methylated amorphous SiO2 (a model of SiOCH), with 2.8 Si-CH3 and 1.4 OH per nm², carrying the product of O-H* + Ru(C6H6)(chd) → O-Ru(C6H6)(chd·H)*, reaction Ru(C6H6)(chd·H)* + H2 → RuH(C6H6)(chd·H)* + H* (with that H on an atom that held the fragment), lateral cell area: 1.45 nm²
functional: r2SCAN+rVV10
remark: a product has no bond to the surface, and might desorb; one patch of a glass that a learned potential made; other bonds change too; the slab may have a lower form
d(H–O) of the new bond in the product: 0.98 angstrom
d(Ru–H) of the new bond in the product: 1.59 angstrom

amorphous Al₂O₃ with 7.2 OH/nm², reaction BuNH2 → C4H10N* + H* (by N-H scission; BuNH2 = butylamine), lateral cell area: 1.11 nm²
functional: r2SCAN+rVV10
remark: one patch of a glass that a learned potential made; the slab has a lower form
d(H–O) of the new bond in the product: 0.97 angstrom
d(N–Al) of the new bond in the product: 1.79 angstrom

amorphous HfO₂ with 6.7 OH/nm², reaction EtOH → OEt* + H* (by O-H scission; EtOH = ethanol), lateral cell area: 1.19 nm²
functional: r2SCAN+rVV10
remark: one patch of a glass that a learned potential made
d(H–O) of the new bond in the product: 0.97 angstrom
d(O–Hf) of the new bond in the product: 2.01 angstrom